crystal & symmetry & theory & result \\
\hline
La2AlRhO6 & R-3 & TASK & computed E$_g$,dir^TASK − E$_g$,fund^TASK 0.00 eV \\
rhombohedral Sr$_3$IrO$_6$ & No. 148 & HSE & computed minimum direct energy gap 2.24 eV \\